First-principles data

SnSi3 (P-4m2, no. 115), uniaxial strain ∥ [100]: +1.5%
functional: PET-MAD-S 1.6 (machine-learned potential)
strain energy: 1.586 meV per atom
uniaxial stress (tension positive): 1.516 GPa

Mg3ZnS2Se2 (R3m, no. 160)
functional: r2SCAN+D3(BJ)
static dielectric constant: 7.2

gallium antimonate (GaSbO4) (P21/c, no. 14)
functional: r2SCAN
theoretical band gap: 1.98 eV

BaSrAlTaO6 (F-43m, no. 216)
functional: r2SCAN
CBM effective mass: 0.88 m₀

GaAl2As2Sb (I-4m2)
functional: PBEsol
K_0: 64 GPa

Ba2ZnGe (Fm-3m), on the lattice of Ba2ZnSn
functional: HSE06
remark: without LO-TO splitting
maximum zone-center phonon frequency (no LO-TO splitting): 84 1/cm

V2Mo3 (R-3m, no. 166)
functional: r2SCAN
density of states within about 0.2 eV of the Fermi energy: 0.582 states/eV per atom
polarization-averaged intraband plasma energy: 6.291 eV
Drude ħω_p (ab-plane component): 6.463 eV
intraband plasma energy for polarisation parallel to the c axis: 5.932 eV
direction-averaged resistivity scaling figure of merit (ρ_0λ): 8.047 10⁻¹⁶ Ω m²
product of resistivity and electron mean free path in the ab plane: 7.694 10⁻¹⁶ Ω m²

BiSO (I4/mmm, no. 139)
functional: PBEsol
elastic constant C33: 115.7 GPa
elastic constant C44: 2.05 GPa

HfTiCu (I4mm), -1.5% uniaxial strain along [100]
functional: HSE06
V/N: 17.0 Å3/atom

PbAg2Se2 (P-3m1, no. 164)
functional: HSE06
theoretical band gap: 0.99 eV

TaMo (Cmme, no. 67)
functional: AM05
density of states within about 0.2 eV of the Fermi energy: 0.664 states/eV per atom
mean magnitude of the group velocity on the Fermi surface: 6.077 10⁵ m/s

Ti4NbCu3 (P4/mmm, no. 123)
functional: PBEsol
spin polarization P close to the Fermi level: 1.95 %
highest spin moment of any atom: 0.606 μB

Sr4GeTeI2 (P2/m, no. 10), uniaxial strain ∥ [100]: -3%
functional: HSE06
V/N: 38.7 Å3/atom

InGa4Sb5 (R3m, no. 160)
functional: HISS
theoretical direct gap E_g,dir: 0.689 eV

Ca10CuAg (I4/mmm)
functional: r2SCAN
density of states within about 0.4 eV of the Fermi energy: 0.974 states/eV per atom

La6As2PSb3 (C2/m, no. 12)
functional: HSE12
V/N: 31.8 Å3/atom

Hf3ZrCN2 (I4mm, no. 107)
functional: PBEsol
ΔE_f: -1.39 eV atom⁻¹

CsRbAg2Se2 (P4mm, no. 99), in the CsRbNa2Se2 lattice
functional: DD-RSH-CAM
theoretical band gap: 2.07 eV

gray arsenic (R-3m, no. 166), uniaxial strain ∥ [11-20]: -3%
functional: HSE06+D3(BJ)
density of states within about 0.2 eV of the Fermi energy: 0.045 states/eV per atom
strain energy: 6.430 meV per atom
uniaxial stress (tension positive): -3.456 GPa

zinc indium selenide (ZnIn2Se4) (R3m, no. 160)
functional: rVV10
ΔE_f: -0.49 eV atom⁻¹

Ni2AuCd (P4/mmm, no. 123), uniaxial strain ∥ [100]: -1%
functional: HSE06
V/N: 14.3 Å3/atom

Hf4Zr2TiCrN4 (Imm2, no. 44)
functional: PET-OMat-S (machine-learned potential)
ΔE_f: -1.14 eV atom⁻¹

In2GaP3 (Cmc21, no. 36)
functional: r2SCAN
remark: doubtful: two programs disagree under PBEsol
ΔE_f: -0.40 eV atom⁻¹

LaPtGaN (P4/nmm, no. 129)
functional: PBEsol
remark: without LO-TO splitting
maximum zone-center phonon frequency (no LO-TO splitting): 614 1/cm

Be2Cd3SeS4 (Cm)
functional: r2SCAN
ΔE_f: -0.89 eV atom⁻¹

AgAl4Si (R-3m, no. 166)
functional: r2SCAN
ΔE_f: 0.06 eV atom⁻¹

Y3TaO7 (Cmcm, no. 63)
functional: HSE06
remark: doubtful: it includes the strain energy of another functional's geometry
ΔE_f: -3.57 eV atom⁻¹

Na2GeBr3Cl (Amm2)
functional: r2SCAN
remark: doubtful
CBM effective mass: 0.73 m₀

GdSc5TeO12 (P1, no. 1)
functional: r2SCAN
v_L (polycrystal): 7.291 km/s
v_t (polycrystal): 3.918 km/s
Debye characteristic temperature from elastic data: 571.2 K

BaSn2Te3 (C2/c, no. 15)
functional: DD-RSH-CAM
theoretical band gap: 1.43 eV

LiScAgAl (F-43m, no. 216)
functional: MACE-MPA-0 (machine-learned potential)
lowest zone-center optical phonon frequency (negative if imaginary): 160.5 1/cm

Y2BiO2 (I4/mmm, no. 139)
functional: PBEsol
lowest zone-center optical phonon frequency (negative if imaginary): 62.16 1/cm